- silicon telluride (Si2Te3) in P-31m, #162, (0001) slab: the study of adsorption in HSE06+D4 (starting from r2SCAN+rVV10's structures) adsorption energy E_ads of CO calculated using HSE06 with the D4 dispersion correction -0.14 eV